Simulation summary

According to DFT (PBEsol), a sheet of In2Sb2Te5Se has an energy of mixing from InSbTe3 and InSbSe3 as such sheets of 16.84 meV/atom. At the optB86b-vdW level, Nb_W (site 1 of 2) in TaW₂Mo₂C₅ [P3m1, trigonal] (1 of 8 replaced) (remark: doubtful: it includes the strain energy of another functional's geometry) shows a substitution energy of 0.31 eV. At the DFT (PBE) level, neutral v_O in NaGdO₂ [I4₁/amd, tetragonal] (simulation box of 32 atoms) shows a net spin moment of the cell of 56 μB and a largest spin moment on one atom of 6.767 μB. According to PET-OMAD-S (machine-learned potential), the (100) face of TiTaGe₂Si₂ [C2, monoclinic] (film thickness 4.3 Å) has a surface energy of 1.53 J/m2. According to GFN1-xTB (tight binding), SnSi3CGe3 [P3m1] has a density of states within about 0.4 eV of the Fermi level of 0.187 states/eV per atom. At the DFT-LDA level, neutral Snᵢ in SnGe₄SeTe₄ [Cm, monoclinic] (supercell size: 30 atoms, reference: pure elements) (remark: doubtful: it includes the strain energy of another functional's geometry) shows a formation energy of 1.23 eV. According to r2SCAN meta-GGA, Al₃GaAs₂Sb₂ [Pm, monoclinic] has an electron effective mass of 0.11 m_e. At the r2SCAN meta-GGA level, a (111) slab of AuIn₂ (approximately 11 Å thick, with Si on the outermost In sites) shows a work function of 4.86 eV.